Calculated properties

[r2SCAN with semicore states] amorphous gallium zinc oxide with an atomic Ga:Zn ratio of 1:2, O atom (bonded to 1 Ga and 3 Zn at 1.90 to 2.24 Å), pristine, quenched model 2 (remark: such values missed their lab check; a learned potential made the glass): quadrupole coupling C_Q of ¹⁷O = -2.63 MHz
[LAK on r2SCAN geometries] non-crystalline InGaZnO4, O atom (neighbours Ga at 1.96 Å (which has 6 O), In at 2.10 Å (6 O), In at 2.14 Å (5 O); 2.59 Å from the defect) at interstitial H (charge -1; as H on metal; nearest metals In at 1.8 Å, In at 1.8 Å, Ga at 2.7 Å, Ga at 3.1 Å and In at 3.2 Å) (remark: such values missed their lab check; a learned potential made the glass; usually not the lowest form at this charge): quadrupole coupling C_Q of ¹⁷O = 4.69 MHz, field-gradient asymmetry η = 0.24